FPdSe₂ (No. 20), +3% strain along [100], no Poisson relaxation by HSE06 => computed electronic band gap 0.00 eV
K₂LiNaTe₄Zn₂ (No. 21) by LDA => computed electronic band gap 1.27 eV
GaIn₄P₅ (No. 160), in the In₄GaAs₅ lattice by HSE06 => computed electronic band gap 0.71 eV [lab value: unstrained Ga0.2In0.8P (alloy, F-43m): band gap = 1.54 eV (single crystal, 300 K, direct, absorption)]
CdMgS₂ (No. 115) by r2SCAN => computed electronic band gap 2.63 eV